DFT results

With r²SCAN, we obtain for HfAl2 (space group P6/mmm) an average volume per atom of 17.4 Å3/atom.